Computed values

Mg3CdTe4 [P-43m], Ir on Mg's site, an ordered alloy; HSE06; ZPL for capture of a valence-band hole (initial charge state -1): 2.02 eV; E_rel (h⁺ capture at q = -1): 0.35 eV; average phonon energy for hole capture in charge state -1: 15 meV; lower bound on the electron–phonon coupling strength (Huang–Rhys S) for hole capture at defect charge -1: 23.2; classical hole capture barrier from the configuration coordinate diagram (initial charge -1): 1.98 eV; luminescence band maximum for radiative capture of a hole by the defect with charge -1: 1.67 eV
rhombohedral TiBaO₃ [R3m, no. 160], magnesium at the titanium position; r2SCAN with HSE06 band edges + a polaron self-interaction correction (remark: a charge may not be stable); ZPL position for electron capture by a center of charge -1: 3.31 eV; relaxation energy for electron capture in charge state -1: 0.99 eV; average phonon energy for electron capture in charge state -1: 55 meV; Huang–Rhys factor (lower bound) for electron capture in the -1 charge state: 18.1; classical barrier for nonradiative electron capture in the -1 charge state: 1.37 eV; emission bandwidth at 300 K for electron capture by a center of charge -1: 0.62 eV
cubic ordered In₀.₂₅Al₀.₇₅As [P4̄3m, no. 215], vanadium at the aluminum position, alloy with ordered site occupancies; r2SCAN with HSE06 band edges (remark: this method missed its lab check on levels); ZPL for capture of a valence-band hole (initial charge state -1): 1.62 eV; E_rel (h⁺ capture at q = -1): 0.15 eV; average phonon energy for hole capture in charge state -1: 27 meV; lower bound on the electron–phonon coupling strength (Huang–Rhys S) for hole capture at defect charge -1: 5.4; classical hole capture barrier from the configuration coordinate diagram (initial charge -1): 3.68 eV; spectral width of the emission at T = 300 K (h⁺ capture, initial q = -1): 0.21 eV
cubic ordered AlSb₀.₇₅As₀.₂₅ [P4̄3m, no. 215], iodine at the arsenic position, alloy with ordered site occupancies; r2SCAN+rVV10 with HSE06 band edges (remark: a charge may not be stable); ZPL for capture of a valence-band hole (initial charge state +1): 1.16 eV; E_rel (h⁺ capture at q = +1): 0.58 eV; average phonon energy for hole capture in charge state +1: 13 meV; lower bound on the electron–phonon coupling strength (Huang–Rhys S) for hole capture at defect charge +1: 45.2; classical hole capture barrier from the configuration coordinate diagram (initial charge +1): 0.14 eV; spectral width of the emission at T = 300 K (h⁺ capture, initial q = +1): 0.41 eV
tetragonal ordered In₀.₅Al₀.₅P [P4̄m2, no. 115], carbon at the aluminum position; HSE06 (remark: a charge may not be stable; this method missed its lab check on levels); ZPL for capture of a valence-band hole (initial charge state 0): 1.38 eV; E_rel (h⁺ capture at q = 0): 0.85 eV; average phonon energy for hole capture in charge state 0: 14 meV; lower bound on the electron–phonon coupling strength (Huang–Rhys S) for hole capture at defect charge 0: 59.5; classical hole capture barrier from the configuration coordinate diagram (initial charge 0): 0.08 eV; luminescence band maximum for radiative capture of a hole by the defect with charge 0: 0.53 eV
cubic ordered Ga₀.₇₅Al₀.₂₅P [P4̄3m, no. 215], interstitial arsenic, alloy with ordered site occupancies; r2SCAN with HSE06 band edges (remark: a lower state may be missing); ZPL for capture of a valence-band hole (initial charge state -1): 1.26 eV; E_rel (h⁺ capture at q = -1): 0.18 eV; average phonon energy for hole capture in charge state -1: 38 meV; lower bound on the electron–phonon coupling strength (Huang–Rhys S) for hole capture at defect charge -1: 4.7; classical hole capture barrier from the configuration coordinate diagram (initial charge -1): 1.63 eV; spectral width of the emission at T = 300 K (h⁺ capture, initial q = -1): 0.25 eV
cubic ordered Ga₀.₂₅Al₀.₇₅P [P4̄3m, no. 215], lead at the aluminum position, alloy with ordered site occupancies; HSE06 (remark: a lower state may be missing; this method missed its lab check on levels); ZPL for capture of a valence-band hole (initial charge state 0): 1.88 eV; E_rel (h⁺ capture at q = 0): 0.26 eV; average phonon energy for hole capture in charge state 0: 40 meV; lower bound on the electron–phonon coupling strength (Huang–Rhys S) for hole capture at defect charge 0: 6.5; classical hole capture barrier from the configuration coordinate diagram (initial charge 0): 2.50 eV; luminescence band maximum for radiative capture of a hole by the defect with charge 0: 1.62 eV
HfZrO4 [Cmmm], Re on Zr's site; HSE06; ZPL position for electron capture by a center of charge +1: 2.86 eV; relaxation energy for electron capture in charge state +1: 1.09 eV; average phonon energy for electron capture in charge state +1: 86 meV; Huang–Rhys factor (lower bound) for electron capture in the +1 charge state: 12.7; classical barrier for nonradiative electron capture in the +1 charge state: 0.72 eV; free-to-bound emission peak (radiative electron capture, initial q = +1): 1.77 eV